Calculated properties

r2SCAN+D3(BJ) run on Zn4TeSe3 (space group P-43m), at 2 GPa finished: orientationally averaged effective hole mass (harmonic average) = 0.266 m₀